We ran r2SCAN meta-GGA on La2RuOsP2O2 [P-4m2] and found that its mean Bader basin volume (La) is 19.3 Å³, its mean Bader basin volume (Ru) is 16.9 Å³, its mean Bader basin volume (Os) is 19.1 Å³, its mean Bader basin volume (P) is 19.2 Å³ and its mean Bader basin volume (O) is 13.3 Å³.